## corundum-type indium(III) sulfide, Al(In) center, 1 in 12
PBEsol+D3(BJ) results
theoretical widest gap near the Fermi level: 0.430 eV
theoretical gap between filled and empty levels: 0.430 eV
observed: undoped In2S3 (β, I41/amd): band gap 2.1 eV (indirect)

## Bi2Ge2O7 (space group C2/m)
HSE06 results
theoretical band gap: 3.18 eV

## NaMg2AlS4 (space group No. 121), (100) slab, 15.0 Å film
r2SCAN results
surface energy: 0.82 J/m2

## Y2IrSi2 (space group C2/m), Rh substituting for Ir, 1 in 6
LDA results
density of states within about 0.4 eV of the Fermi level: 0.614 states/eV per atom